Calculated properties

formula, system, functional, "r_min(K–Se), charge state q = 0 [Å]", "K off-site displacement, q = 0 [Å]", "r_min(K–Se), charge state q = -2 [Å]", "K off-site displacement, q = -2 [Å]"
alpha-arsenic triselenide, "K on the As site (K(As)), 4e Wyckoff site, 3 Se neighbours, mean distance 2.42 Å", HSE06 hybrid DFT, 3.15, 1.07, 3.10, 0.82